Simulation summary

Q: What does r²SCAN give for amorphous indium tin zinc oxide (In:Sn:Zn = 1:1:1 in atomic ratio) with interstitial hydrogen (simulation cell of 150 atoms, sample ID 5) (remark: a learned potential made the glass; the activation energy is too high, to judge by measurements on In-Ga-Zn oxides)?
A: The long-range migration barrier from the deepest site (charge +1) is 1.44 eV.

Task: estimate the HSE06 result for the nitrogen-carbon pair (NB–CB) in hexagonal BN (at the measured lattice, charge 0, spin 1/2, about C1 symmetry, nucleus: B with 3 N at 1.46 to 1.48 Å, 2.5 Å from the atom with the most spin).
Answer: quadrupole coupling eQVzz/h of ¹¹B 3.29 MHz, field-gradient asymmetry η 0.10, net spin on the atom (in its Voronoi cell) 0.046 electrons, net s spin on the atom (in its PAW sphere) 0.004 electrons and net p spin on the atom (in its PAW sphere) 0.025 electrons

Q: What does r2SCAN + T-matrix and Boltzmann transport give for Ru on Zn's site in wurtzite ZnO in P63mc (charge +2, no free-carrier scattering, averaged over directions) (remark: this method missed its lab check on dopants that give free carriers; the defect's scattering is probably a little low)?
A: The threshold defect concentration (lowering the lattice thermal conductivity at 300 K by 10%) is 7.6e+18 cm⁻³ and the threshold defect concentration (lowering the lattice thermal conductivity at 300 K by 50%) is 1.4e+20 cm⁻³.

Task: estimate the HSE06 result for the zirconium-aluminum pair (ZrHf–AlHf) in baddeleyite-type HfO2 (charge 0, spin 1/2, about C1 symmetry, nucleus: Zr with 7 O at 2.05 to 2.42 Å, part of the defect, 4.75 Å from the atom with the most spin) (remark: a lower, rearranged state exists; the isotropic part lacks core polarization).
Answer: axial ⁹¹Zr hyperfine coupling b (A∥ = a + 2b) -0.08 MHz

Q: What does HISS give for V_O near the a-SiO2/a-InGaZnO4 interface (6.4 Å into the a-InGaZnO4 from interface 1) (remark: one site in one model; one charge is only metastable; the defect moves or rebonds away from this site; a lower structure may be missing; the same calculation in HSE06 missed its lab check)?
A: The transition level above valence band of amorphous InGaZnO4 (+2/+1) is 4.89 eV.

Q: What does HSE06 on r2SCAN+rVV10 geometries give for a bilayer of GaSe-type GaInSe2 (Se-In-Ga-Se from the bottom) on ZrSe2 in AbC BccB stacking (stacking written from the bottom layer up, anion sites capitalized, lattice mismatch fully accommodated by strain) (remark: not checked against measurements)?
A: The computed band gap is 1.32 eV.

Q: What does r²SCAN give for a Si vacancy with N in place of C beside it near the interface of SiO2 on the polar faces of 4H-SiC (at a depth of 3.2 Å in 4H-SiC, measured from interface 1 between its Si face (0001) and SiO2) (remark: one site in one model; shallow levels aren't counted; a broken-symmetry spin state)?
A: The stable charge with the Fermi level at the VBM of 4H-SiC is 0.00 e and the stable charge with the Fermi level at the CBM of 4H-SiC is -3 e.

Q: What does r2SCAN+rVV10 give for the band of the scissor of SH2 bonded to Zn (3 modes per cell) at the reacting site before the step S-H* + SiMe3(NMe2) → S-SiMe3* + HNMe2 on mixed adlayer of H2S, SH and H on sphalerite-structure ZnS(110), formed by adsorbing one molecule per top-layer Zn and dissociating a third of the molecules (1.2 nm² surface cell) (remark: not checked against measurements)?
A: The infrared intensity (per cell, field normal to the surface) is 3.0 km/mol.

Task: estimate the rev-vdW-DF2 result for a bilayer of GaSe-type GaInTe2 (Te-In-Ga-Te from the bottom) on GaSe-type GaInTe2 (Te-Ga-In-Te from the bottom) midway between AbbA BccB and AbbA CaaC stacking (sites lettered from the bottom, anions in capitals) (remark: not checked against measurements; sensitive to the choice of valence shells).
Answer: energy relative to AbbA BccB stacking 21.32 meV per unit cell and interlayer spacing between the facing atomic planes 3.448 Å

Q: What does r2SCAN-D4//ωB97X-D3(BJ) give for the gas-phase protolysis Pt(CH3)2(NH2)Cp + NH3 → Pt(CH3)(NH2)2Cp + CH4 (remark: the same calculation in ωB97M-V missed its lab check on activation energies)?
A: The activation enthalpy at 298 K (from separated reactants, singlet path) is 145.2 kJ/mol.

Task: estimate the HISS + transition-state theory with r2SCAN prefactors result for missing oxygen atom in amorphous Ga-Zn oxide with an Ga-to-Zn atomic ratio of 1:5 (simulation cell of 150 atoms, sample ID 6) (remark: a learned potential made the glass; not checked against measurements; corrected for the glass's own relaxation).
Answer: activation energy of the defect's diffusivity (charge +2, 100 to 400 °C) 1.75 eV and log10 of the diffusivity's Arrhenius prefactor in cm²/s (charge +2, 100 to 400 °C) 1.1

Task: estimate the PBEsol result for an fcc Cu bicrystal with substitutional P at its Σ5 (210)[001] symmetric tilt boundary (boundary decorated with one P atom per 0.14 nm², elongated along its normal at 0 K with the cross-section held fixed, bicrystal cell of 30 sites, smallest width 3.6 Å, interboundary distance 12 Å) (remark: not checked against measurements).
Answer: change in the ideal tensile strength from the clean boundary's -23.2 %